Computed values

When the (001) surface of niobium molybdenum silicide (Nb$_2$MoSi$_6$) (C222) (slab thickness = 13.1 Å) is calculated with PBEsol, the work function is 3.95 eV.